First-principles data

gas-phase EI fragmentation CHF=CF + e⁻ → [CHFC]⁺ + F + 2e⁻, parent molecule: 1,2-difluorovinyl radical by ωB97M-V//ωB97X-D3(BJ) (remark: not checked against measurements) → thermochemical reaction threshold ΔE(0 K) 15.21 eV
gas-phase dissociative ionization e⁻ + SbCl2(OMe) → SbCl(OMe)⁺ + Cl + 2 e⁻ by PBE0-D3(BJ)//ωB97X-D3(BJ) (remark: not checked against measurements) → thermochemical reaction threshold ΔE(0 K) 11.16 eV